First-principles data

[r²SCAN] Sc at the Σ3 (111)[1-10] symmetric tilt grain boundary in bcc Mo, substituting for Mo, 5.82 solute atoms per nm²: nearest-neighbour Sc–Mo spacing (minimum) = 2.87 Å, Sc solute Bader net charge = 1.46 e, Δδn (normal expansion, relative to clean GB) = 0.24 Å